Relaxed structures from a DFT study of N on Se's site at the Zn core of the 30° Shockley partial in ZnSe (F-43m)

They can include metastable forms and reference structures, such as a clean host or a free molecule. Learned potentials proposed many of the starting structures, and made any amorphous part.

The defect in the perfect supercell (NSe287Zn288, net moment 1 μB), relaxed in r2SCAN:
576
Lattice="20.8208 -19.63 0 20.8208 19.63 0 0 0 16.0279" pbc="T T T"
Se 20.815 -17.181 0.003
Zn 23.129 -16.36 0.002
Se 16.193 -13.916 0.002
Se 23.135 -13.905 0.003
Zn 18.506 -13.093 0.002
Zn 25.449 -13.084 0.002
Se 11.568 -10.638 0.004
Se 18.509 -10.637 0.003
Se 25.456 -10.629 0.002
Zn 13.881 -9.818 0.004
Zn 20.822 -9.817 0.003
Zn 27.771 -9.809 0
Se 13.881 -7.363 0.004
Se 20.824 -7.362 0.002
Se 27.779 -7.355 0
Zn 9.253 -6.544 0.004
Zn 16.195 -6.544 0.003
Zn 23.139 -6.544 0.002
Se 9.252 -4.09 0.004
Se 16.195 -4.089 0.003
Se 23.142 -4.09 0.001
Zn 4.62 -3.273 0.004
Zn 11.565 -3.271 0.004
Zn 18.508 -3.27 0.003
Zn 25.457 -3.274 0.003
Se 4.623 -0.818 0.004
Se 11.565 -0.816 0.003
Se 18.506 -0.816 0.003
Se 25.448 -0.82 0
Se 39.314 -0.825 0.003
Zn 6.936 0.002 0.003
Zn 13.879 0.004 0.003
Zn 20.82 0.001 0.002
Zn 27.759 0.001 0.003
Zn 41.628 -0.005 0.002
Se 34.701 2.433 0.001
Se 6.939 2.456 0.003
Se 13.879 2.458 0.003
Se 20.819 2.455 0.003
Se 27.762 2.453 0
Zn 9.252 3.278 0.003
Zn 16.191 3.279 0.003
Zn 23.133 3.273 0.002
Zn 30.08 3.263 0.003
Zn 37.012 3.258 0.001
Se 9.255 5.733 0.003
Se 16.191 5.733 0.003
Se 23.133 5.726 0.005
Se 30.077 5.717 0.002
Zn 18.505 6.548 0.005
Zn 25.447 6.543 0.004
Zn 32.389 6.538 0.003
Zn 11.566 6.558 0.002
Se 11.569 9.013 0.003
Se 18.505 9 0.007
Se 25.447 8.996 0.006
Zn 20.818 9.816 0.007
Zn 27.761 9.813 0.005
Se 20.817 12.269 0.007
Se 27.761 12.267 0.005
Zn 16.188 13.091 0.028
Zn 23.13 13.086 0.006
Se 23.126 15.54 0.004
Zn 19.662 -16.361 2.007
Se 19.665 -13.906 2.006
Se 26.604 -13.904 2.006
Zn 15.038 -13.093 2.005
Zn 21.979 -13.087 2.006
Se 15.038 -10.638 2.006
Se 21.982 -10.632 2.006
Se 28.921 -10.63 2.006
Zn 10.411 -9.818 2.007
Zn 17.352 -9.817 2.006
Zn 24.296 -9.813 2.004
Zn 31.233 -9.803 2.007
Se 10.41 -7.363 2.008
Se 17.353 -7.362 2.006
Se 24.301 -7.358 2.003
Se 31.24 -7.354 1.997
Zn 12.724 -6.544 2.007
Zn 19.666 -6.543 2.005
Zn 26.617 -6.54 2
Zn 33.566 -6.541 2.015
Se 5.779 -4.09 2.008
Se 12.723 -4.09 2.007
Se 19.667 -4.088 2.006
Se 26.646 -4.087 1.988
Se 33.552 -4.095 1.969
Zn 8.093 -3.272 2.007
Zn 15.036 -3.27 2.006
Zn 21.982 -3.272 2.004
Zn 28.98 -3.282 1.958
Zn 35.862 -3.293 2.015
Se 1.149 -0.82 2.005
Se 8.094 -0.817 2.007
Se 15.035 -0.816 2.006
Se 21.978 -0.818 2.005
Se 28.931 -0.828 1.99
Se 35.854 -0.83 1.998
Zn 31.261 -0.056 1.958
Zn 3.463 -0.002 2.006
Zn 10.408 0.002 2.006
Zn 17.349 0.004 2.006
Zn 24.291 0 2.003
Zn 38.16 -0.007 2.007
Se 31.242 2.413 1.988
Se 38.17 2.449 2.007
Se 3.467 2.453 2.006
Se 10.408 2.457 2.006
Se 17.348 2.458 2.007
Se 24.291 2.454 2.005
Zn 5.78 3.272 2.006
Zn 12.721 3.278 2.006
Zn 19.662 3.274 2.007
Zn 26.604 3.271 2.004
Zn 33.545 3.258 2.001
Se 12.721 5.733 2.005
Se 19.662 5.728 2.009
Se 26.604 5.724 2.007
Se 33.546 5.714 2.004
Zn 8.097 6.547 2.007
Zn 21.975 6.545 2.008
Zn 28.92 6.538 2.006
Zn 15.033 6.557 2.005
Se 15.03 9.012 2.001
Se 21.976 8.998 2.011
Se 28.919 8.993 2.008
Zn 17.348 9.815 2.012
Zn 24.289 9.815 2.009
Se 17.353 12.266 2.02
Se 24.288 12.269 2.01
Zn 19.663 13.089 2.012
Zn 26.602 13.086 2.009
Se 19.647 15.541 2.001
Zn 21.963 16.356 2.006
Se 20.82 -17.177 4.011
Zn 23.133 -16.359 4.01
Se 16.196 -13.906 4.01
Se 23.134 -13.905 4.01
Zn 18.509 -13.087 4.009
Zn 25.448 -13.087 4.01
Se 11.569 -10.638 4.009
Se 18.51 -10.633 4.01
Se 25.449 -10.633 4.009
Zn 13.882 -9.818 4.009
Zn 20.824 -9.814 4.008
Zn 27.763 -9.815 4.008
Se 13.882 -7.363 4.01
Se 20.826 -7.36 4.008
Se 27.766 -7.362 4.007
Zn 9.252 -6.545 4.011
Zn 16.195 -6.543 4.01
Zn 23.14 -6.542 4.005
Zn 30.083 -6.549 3.997
Se 9.25 -4.09 4.012
Se 16.195 -4.089 4.01
Se 23.151 -4.088 4.002
Se 30.083 -4.094 3.995
Se 37.018 -4.093 4.024
Zn 4.619 -3.273 4.011
Zn 11.564 -3.271 4.011
Zn 18.508 -3.269 4.009
Zn 25.471 -3.275 3.988
Zn 32.395 -3.277 3.965
Se 4.622 -0.819 4.01
Se 11.564 -0.817 4.01
Se 18.506 -0.815 4.01
Se 25.456 -0.821 4.001
Se 32.395 -0.825 3.996
Se 39.326 -0.82 4.01
Zn 6.936 -0.001 4.01
Zn 13.878 0.003 4.01
Zn 20.82 0.002 4.008
Zn 27.772 -0.008 3.993
Zn 34.709 -0.007 3.997
Se 27.767 2.446 4.002
Se 34.703 2.449 4.007
Se 6.938 2.453 4.01
Se 13.877 2.457 4.01
Se 20.819 2.456 4.011
Zn 9.251 3.272 4.01
Zn 16.19 3.279 4.01
Zn 23.133 3.273 4.009
Zn 30.085 3.251 3.989
Zn 37.016 3.27 4.008
Se 9.252 5.726 4.01
Se 16.189 5.733 4.01
Se 23.132 5.726 4.012
Se 30.079 5.709 4.003
Zn 11.565 6.546 4.01
Zn 18.504 6.545 4.013
Zn 25.446 6.543 4.01
Zn 32.39 6.537 4.006
Se 11.566 8.999 4.01
Se 18.504 8.998 4.017
Se 25.446 8.997 4.013
Zn 13.881 9.814 4.014
Zn 20.817 9.817 4.014
Zn 27.761 9.813 4.011
Se 13.884 12.265 4.024
Se 20.818 12.27 4.017
Se 27.759 12.267 4.013
Zn 16.196 13.084 4.021
Zn 23.131 13.087 4.014
Se 23.125 15.541 4.011
Zn 18.508 16.356 4.015
Zn 20.817 19.629 4.011
Zn 19.664 -16.359 6.014
Se 19.664 -13.905 6.014
Se 26.603 -13.905 6.014
Zn 15.04 -13.087 6.013
Zn 21.978 -13.087 6.014
Se 15.04 -10.633 6.014
Se 21.979 -10.633 6.013
Se 28.918 -10.633 6.013
Zn 10.412 -9.818 6.013
Zn 17.353 -9.814 6.013
Zn 24.292 -9.816 6.012
Se 10.411 -7.364 6.014
Se 17.354 -7.36 6.013
Se 24.293 -7.362 6.011
Se 31.231 -7.362 6.01
Zn 12.724 -6.544 6.014
Zn 19.668 -6.542 6.012
Zn 26.607 -6.546 6.007
Zn 33.544 -6.548 6.021
Se 5.775 -4.09 6.018
Se 12.723 -4.089 6.014
Se 19.67 -4.088 6.01
Se 26.611 -4.091 6.005
Se 33.548 -4.093 5.987
Zn 8.09 -3.273 6.016
Zn 15.037 -3.27 6.013
Zn 21.986 -3.272 6.004
Zn 28.923 -3.274 5.994
Zn 35.862 -3.271 6.021
Se 1.154 -0.819 6.015
Se 8.092 -0.819 6.015
Se 15.035 -0.815 6.014
Se 21.981 -0.818 6.01
Se 28.922 -0.821 6.004
Se 35.858 -0.818 6.01
Zn 3.467 -0.001 6.015
Zn 10.406 0 6.014
Zn 17.348 0.006 6.014
Zn 24.296 -0.002 6.004
Zn 31.235 -0.005 5.994
Zn 38.173 -0.001 6.013
Se 31.235 2.448 6.005
Se 3.468 2.453 6.014
Se 10.407 2.454 6.014
Se 17.346 2.461 6.016
Se 24.294 2.452 6.01
Se 38.172 2.453 6.013
Zn 5.782 3.271 6.014
Zn 12.721 3.274 6.014
Zn 19.661 3.275 6.014
Zn 26.608 3.268 6.005
Zn 33.548 3.27 6.008
Se 12.721 5.727 6.014
Se 19.66 5.728 6.018
Se 26.607 5.721 6.011
Se 33.547 5.723 6.012
Zn 8.096 6.543 6.013
Zn 15.035 6.546 6.018
Zn 21.974 6.545 6.016
Zn 28.922 6.536 6.006
Se 15.035 9 6.022
Se 21.973 8.999 6.02
Se 28.92 8.991 6.012
Zn 10.411 9.813 6.013
Zn 17.349 9.815 6.022
Zn 24.288 9.816 6.016
Se 17.349 12.269 6.028
Se 24.287 12.27 6.019
Zn 19.663 13.087 6.022
Zn 26.601 13.086 6.016
Se 19.66 15.54 6.023
Zn 21.974 16.357 6.019
Se 20.819 -17.177 8.018
Zn 23.133 -16.36 8.018
Se 16.195 -13.905 8.017
Se 23.134 -13.905 8.018
Zn 18.509 -13.087 8.018
Zn 25.447 -13.088 8.017
Se 11.569 -10.636 8.018
Se 18.509 -10.633 8.018
Se 25.448 -10.634 8.017
Zn 13.883 -9.816 8.018
Zn 20.823 -9.815 8.018
Zn 27.762 -9.818 8.016
Se 13.882 -7.362 8.018
Se 20.824 -7.361 8.017
Se 27.761 -7.363 8.014
Zn 9.253 -6.545 8.018
Zn 16.196 -6.543 8.017
Zn 23.138 -6.545 8.016
Zn 30.073 -6.548 8.008
Se 9.251 -4.09 8.018
Se 16.196 -4.088 8.016
Se 23.136 -4.09 8.013
Se 30.076 -4.091 8.009
Se 37.008 -4.089 8.032
Zn 4.615 -3.274 8.023
Zn 11.565 -3.271 8.018
Zn 18.511 -3.27 8.014
Zn 25.447 -3.272 8.004
Zn 32.389 -3.273 7.972
Se 4.621 -0.82 8.02
Se 11.565 -0.816 8.018
Se 18.507 -0.815 8.015
Se 25.451 -0.819 8.012
Se 32.389 -0.82 8.009
Se 39.326 -0.82 8.018
Zn -0.002 -0.002 8.019
Zn 6.935 -0.002 8.019
Zn 13.878 0.004 8.018
Zn 20.822 0 8.013
Zn 27.763 -0.001 8.005
Zn 34.705 0.002 8.009
Se 6.937 2.453 8.019
Se 13.878 2.459 8.019
Se 20.821 2.454 8.016
Se 27.763 2.451 8.012
Se 34.703 2.453 8.014
Zn 9.251 3.272 8.018
Zn 16.189 3.283 8.021
Zn 23.135 3.271 8.013
Zn 30.075 3.272 8.004
Zn 37.018 3.271 8.016
Se 9.252 5.726 8.018
Se 16.186 5.738 8.029
Se 23.135 5.725 8.017
Se 30.077 5.723 8.014
Zn 11.566 6.544 8.018
Zn 18.503 6.548 8.023
Zn 25.448 6.542 8.014
Zn 32.392 6.54 8.017
Se 11.567 8.998 8.017
Se 18.501 9.002 8.029
Se 25.448 8.995 8.018
Zn 13.881 9.818 8.027
Zn 20.816 9.818 8.024
Zn 27.762 9.811 8.016
Se 13.877 12.274 8.032
Se 20.814 12.272 8.03
Se 27.761 12.266 8.019
Zn 16.195 13.085 8.032
Zn 23.128 13.087 8.024
Se 23.119 15.541 8.03
Zn 18.504 16.355 8.028
Zn 19.664 -16.36 10.022
Se 19.665 -13.906 10.021
Se 26.603 -13.906 10.021
Zn 15.04 -13.09 10.022
Zn 21.978 -13.088 10.022
Se 15.039 -10.636 10.022
Se 21.98 -10.633 10.021
Se 28.916 -10.633 10.021
Zn 10.412 -9.817 10.021
Zn 17.352 -9.816 10.022
Zn 24.294 -9.817 10.022
Se 10.411 -7.363 10.021
Se 17.353 -7.362 10.021
Se 24.296 -7.362 10.021
Se 31.227 -7.364 10.014
Zn 26.611 -6.55 10.02
Zn 12.725 -6.543 10.021
Zn 19.666 -6.543 10.02
Se 5.779 -4.091 10.023
Se 12.724 -4.089 10.021
Se 19.667 -4.089 10.02
Se 26.597 -4.093 10.015
Se 33.569 -4.107 9.991
Zn 8.093 -3.272 10.022
Zn 15.038 -3.27 10.02
Zn 21.981 -3.272 10.019
Zn 28.895 -3.273 9.997
Se 1.146 -0.821 10.026
Se 8.094 -0.817 10.022
Se 15.036 -0.816 10.021
Se 21.978 -0.818 10.018
Se 28.92 -0.82 10.015
Se 35.859 -0.815 10.014
Zn 3.461 -0.004 10.024
Zn 10.408 0.003 10.022
Zn 17.35 0.004 10.02
Zn 24.29 0 10.015
Zn 31.224 0.021 9.997
Zn 38.176 0.001 10.021
Se 3.465 2.451 10.023
Se 10.409 2.458 10.023
Se 17.349 2.458 10.021
Se 24.291 2.453 10.018
Se 31.232 2.461 10.016
Se 38.17 2.454 10.021
Zn 5.779 3.27 10.022
Zn 12.722 3.28 10.023
Zn 19.663 3.274 10.02
Zn 26.604 3.272 10.015
Zn 33.553 3.267 10.021
Se 12.722 5.736 10.025
Se 19.663 5.727 10.023
Se 26.605 5.724 10.019
Se 33.547 5.72 10.022
Zn 8.095 6.543 10.021
Zn 21.977 6.544 10.021
Zn 28.919 6.54 10.02
Zn 15.03 6.571 10.033
Se 21.977 8.997 10.024
Se 28.919 8.994 10.021
Zn 10.409 9.81 10.02
Zn 17.342 9.823 10.033
Zn 24.29 9.814 10.022
Se 17.34 12.276 10.04
Se 24.289 12.268 10.025
Zn 19.654 13.091 10.033
Zn 26.603 13.085 10.023
Zn 21.949 16.354 10.034
Zn 33.547 -6.584 10.054
Zn 35.897 -3.262 10.054
Se 15.021 9.029 10.05
Se 19.628 15.544 10.051
Zn 32.169 -3.118 11.636
Se 20.813 -17.183 12.026
Zn 23.128 -16.362 12.027
Se 16.194 -13.913 12.026
Se 23.134 -13.907 12.025
Zn 18.507 -13.091 12.026
Zn 25.448 -13.087 12.026
Se 11.568 -10.637 12.025
Se 18.509 -10.637 12.025
Se 25.453 -10.632 12.025
Zn 13.882 -9.817 12.025
Zn 20.822 -9.817 12.025
Zn 27.767 -9.814 12.03
Se 13.881 -7.363 12.025
Se 20.824 -7.362 12.024
Se 27.773 -7.357 12.026
Zn 30.101 -6.585 12.041
Zn 9.254 -6.544 12.025
Zn 16.195 -6.543 12.024
Zn 23.137 -6.545 12.024
Se 9.252 -4.09 12.025
Se 16.195 -4.089 12.024
Se 23.139 -4.09 12.023
Se 30.044 -4.108 12.031
Zn 4.619 -3.273 12.026
Zn 11.566 -3.27 12.024
Zn 18.509 -3.27 12.023
Zn 25.451 -3.27 12.027
Se 4.622 -0.818 12.026
Se 11.566 -0.816 12.025
Se 18.507 -0.816 12.023
Se 25.447 -0.818 12.02
Se 32.394 -0.785 12.031
Se 39.309 -0.828 12.03
Zn 6.936 0.002 12.025
Zn 13.879 0.004 12.024
Zn 20.82 0.001 12.022
Zn 27.757 0.002 12.018
Zn 34.749 -0.012 12.042
Zn 41.625 -0.009 12.029
Se 34.701 2.44 12.027
Se 6.939 2.457 12.025
Se 13.879 2.459 12.025
Se 20.82 2.454 12.024
Se 27.76 2.453 12.02
Zn 9.252 3.279 12.026
Zn 16.192 3.28 12.024
Zn 23.134 3.272 12.022
Zn 30.074 3.266 12.027
Zn 37.015 3.263 12.03
Se 9.256 5.735 12.026
Se 16.191 5.735 12.027
Se 23.134 5.725 12.025
Se 30.076 5.72 12.024
Zn 18.506 6.548 12.027
Zn 25.448 6.543 12.023
Zn 32.39 6.539 12.025
Zn 11.568 6.561 12.029
Se 11.569 9.018 12.029
Se 18.505 9.001 12.031
Se 25.448 8.996 12.026
Zn 20.819 9.816 12.028
Zn 27.762 9.813 12.025
Se 20.817 12.269 12.031
Se 27.761 12.267 12.026
Zn 16.167 13.105 12.031
Zn 23.13 13.085 12.028
Se 23.125 15.539 12.028
Se 36.926 -4.078 12.105
Zn 13.865 9.885 12.058
Se 13.839 12.348 12.104
Zn 18.436 16.348 12.058
Zn 19.644 -16.379 14.029
Se 19.658 -13.92 14.028
Se 26.614 -13.894 14.028
Zn 15.038 -13.092 14.029
Zn 21.972 -13.094 14.028
Se 15.038 -10.637 14.028
Se 21.978 -10.638 14.028
Se 28.948 -10.602 14.028
Zn 10.411 -9.817 14.029
Zn 17.352 -9.817 14.028
Zn 24.293 -9.817 14.028
Zn 31.265 -9.746 14.031
Se 10.411 -7.363 14.029
Se 17.352 -7.363 14.028
Se 24.297 -7.362 14.026
Se 31.319 -7.283 14.031
Zn 12.724 -6.544 14.028
Zn 19.666 -6.544 14.027
Zn 26.612 -6.546 14.032
Se 5.779 -4.09 14.029
Se 12.723 -4.089 14.028
Se 19.666 -4.089 14.027
Se 26.618 -4.09 14.025
Zn 8.093 -3.271 14.028
Zn 15.037 -3.27 14.027
Zn 21.98 -3.272 14.027
Se 35.813 -0.928 14.032
Se 1.15 -0.82 14.029
Se 8.095 -0.817 14.028
Se 15.036 -0.816 14.027
Se 21.977 -0.818 14.026
Se 28.912 -0.815 14.023
Zn 38.117 -0.057 14.032
Zn 3.464 0 14.029
Zn 10.408 0.003 14.028
Zn 17.349 0.004 14.027
Zn 24.29 0.001 14.026
Se 31.235 2.439 14.026
Se 38.153 2.413 14.028
Se 3.47 2.456 14.028
Se 10.409 2.458 14.028
Se 17.348 2.458 14.027
Se 24.29 2.454 14.026
Zn 5.784 3.28 14.028
Zn 12.722 3.28 14.028
Zn 19.663 3.274 14.027
Zn 26.603 3.272 14.027
Zn 33.548 3.263 14.032
Se 12.723 5.734 14.029
Se 19.663 5.727 14.03
Se 26.604 5.724 14.027
Se 33.545 5.717 14.027
Zn 21.977 6.545 14.029
Zn 28.919 6.539 14.028
Zn 8.108 6.569 14.028
Zn 15.034 6.559 14.029
Se 15.035 9.014 14.031
Se 21.977 8.997 14.031
Se 28.919 8.993 14.029
Zn 17.349 9.829 14.033
Zn 24.29 9.815 14.03
Se 17.338 12.277 14.035
Se 24.29 12.268 14.031
Zn 19.65 13.083 14.034
Zn 26.603 13.086 14.029
Se 19.648 15.537 14.032
Zn 21.962 16.356 14.03
Zn 33.586 -6.167 14.101
Zn 35.516 -3.438 14.102
Zn 28.927 -3.262 14.074
Zn 31.225 -0.013 14.075
N 33.766 -4.247 14.411
Zn 32.62 -3.438 15.771
Zn 30.09 -6.526 16.008
Se 30.185 -4.079 15.992
Se 36.98 -4.094 16.021
Se 32.414 -0.928 15.992
Zn 34.689 -0.022 16.009
Zn 13.874 9.851 16.022
Se 13.873 12.303 16.021
Zn 18.471 16.352 16.023
